silicon ditelluride [No. 72] by HSE06+D3 -> theoretical direct gap Eg,dir 1.263 eV